First-principles data

crystal & case & functional & remark & result \\
\hline
Σ21 (541)[-111] symmetric tilt grain boundary in fcc Al & - & PBEsol + Landauer transport & the same calculation in r2SCAN missed its lab check & specific resistance 0.322 fΩ m²; mean electron reflection probability 32.0 %; Landauer conductance per area 0.9921 ×10¹⁵ S/m² \\
amorphous In-Ga-Zn oxide (In:Ga:Zn = 1:1:2) & H atom (of a hydroxyl; nearest O at 0.970 and 2.46 Å; its O has Zn at 1.98 Å (which has 4 O), In at 2.19 Å (5 O), In at 2.53 Å (6 O)) at interstitial H (charge +1; as a hydroxyl; nearest metals Zn at 2.3 Å, In at 2.6 Å, In at 2.8 Å, Ga at 2.8 Å and Zn at 3.3 Å) & r2SCAN & such values missed their lab check, which had only other elements; a learned potential made the glass & quadrupole coupling C_Q of ²H 0.290 MHz; field-gradient asymmetry η 0.03 \\